{"formula": "Hf2NiO6", "sg": "P21212, No. 18", "xc": "r2SCAN+U", "energy of formation [eV per atom]": -2.7}